(1 1 0)-oriented TiPdNiSn surface (F-43m, no. 216), 6.6 Å film by PET-OMat-S (machine-learned potential) -> surface energy γ 1.2 J m-2
(1 0 0)-oriented CsH2I surface (Pmmn, no. 59), 10.8 Å film by PBEsol+D3(BJ) -> surface energy γ 0.2 J m-2
(1 0 0)-oriented Hf2ZrN surface (Cmmm, no. 65), 9.6 Å film by N12 (remark: doubtful: it includes the strain energy of another functional's geometry) -> surface energy γ 2.0 J m-2
InAlPAs (Pmn21), (100) surface, 10.2 Å film by PBEsol -> surface energy γ 0.7 J m-2
(10-10)-oriented MgCd2Se3 surface (P-3m1, no. 164), 6.8 Å film by LDA (remark: doubtful: it includes the strain energy of another functional's geometry) -> surface energy γ 0.7 J m-2
TiNbSb (P4/nmm), (001) surface, 17.6 Å film by vdW-DF3-opt2 (remark: doubtful: it includes the strain energy of another functional's geometry) -> surface energy γ 2.9 J m-2
(11-20)-oriented Ba2Ga3Si surface (P-6m2, no. 187), 8.6 Å film by r2SCAN -> surface energy γ 0.8 J m-2
(0 0 1)-oriented In2Al surface (C2/c, no. 15), 8.9 Å film by r²SCAN+D3(BJ)-ATM+SOC -> surface energy γ 0.6 J m-2
(1 0 1)-oriented tetragonal thallium monosulfide surface (I4/mcm, no. 140), 10.2 Å film by PET-OMAD-S (machine-learned potential) -> surface energy γ 0.3 J m-2
(1 0 0)-oriented BaPd2InGe surface (P4/nmm, no. 129), 4.5 Å film by LDA (remark: doubtful: it includes the strain energy of another functional's geometry) -> surface energy γ 1.0 J m-2
(11-20)-oriented Sr2PdCuAs2 surface (P-6m2, no. 187), 6.3 Å film by r²SCAN+rVV10 -> surface energy γ 1.2 J m-2
(0 1 0)-oriented RbAu2PSe4 surface (I222, no. 23), 12.0 Å film by PBEsol+D3(BJ) (remark: doubtful: it includes the strain energy of another functional's geometry) -> surface energy γ 0.4 J m-2
(11-20)-oriented EuAl2Ge2 surface (P-3m1, no. 164), 6.3 Å film by PET-OMat-S (machine-learned potential) -> surface energy γ 0.8 J m-2
Fr2TlRhF6 (Fm-3m), (110) surface, 9.8 Å film by r2SCAN -> surface energy γ 0.3 J m-2
(10-10)-oriented CaLa2Te3 surface (P-3m1, no. 164), 7.8 Å film by r²SCAN+SOC -> surface energy γ 1.0 J m-2
(0 1 0)-oriented CuSnBiTe3 surface (P21/m, no. 11), 4.2 Å film by r2SCAN -> surface energy γ 0.2 J m-2